Simulation summary

Within r2SCAN meta-GGA, VSi2 in Fddd (remark: doubtful: the cell's symmetry or starting geometry may have kept it from a lower structure) is found to have a DOS near E_F (about ±0.4 eV) of 0.470 states/eV per atom.

a (110)-oriented NiPd₅ surface in P4/mmm (5.8 Å film) was studied in r2SCAN meta-GGA, where its DOS near E_F (about ±0.2 eV) equals 1.157 states/eV per atom, its electron spin polarization in an energy window around E_F equals -56.00 % and its highest spin magnetic moment among all atomic sites equals 1.268 μB.

Within r2SCAN meta-GGA, Mn_Ag in Ga₂AgSe₄ in P-42m (1 in 4) is found to have a DOS near E_F (about ±0.4 eV) of 0.374 states/eV per atom, an electron spin polarization in an energy window around E_F of 16.07 %, a net magnetic moment of the simulation cell (spin only) of 3.811 μB and a highest spin magnetic moment among all atomic sites of 4.305 μB.

Ga₄Ru₂CoFe in I4mm was studied in r2SCAN meta-GGA (remark: doubtful), where its ρ equals 9.551 g/cm³, its mean nearest-neighbor separation equals 2.541 Å, its cell length a equals 4.178 Å, its unit-cell parameter c equals 23.74 Å, its average bond length from Co to its 8 closest atoms equals 2.544 Å and its average bond length from Ru to its 8 closest atoms equals 2.554 Å.

A neutral Ti vacancy (site 1 of 3) in Ti3Ta2Nb2N7 in Cm (42-atom cell) was studied in r2SCAN meta-GGA, where its DOS near E_F (about ±0.4 eV) equals 0.426 states/eV per atom.

Within optPBE-vdW, neutral Vac_Pb (site 1 of 4) in Pb₄Mg₃S₃Se₄ in R3m (42-atom cell, from the pure elements) (remark: doubtful: it includes the strain energy of another functional's geometry) is found to have a defect formation energy of 1.69 eV.

Within MACE-MPA-0 (machine-learned potential), neutral Hᵢ in Zn₃CdTe₄ in P-4m2 (32-atom cell, from the pure elements) is found to have a defect formation energy of 1.33 eV.

Cu₄Ti in Pnma was studied in r2SCAN+rVV10, where its cell volume per atom equals 12.2 Å³/atom.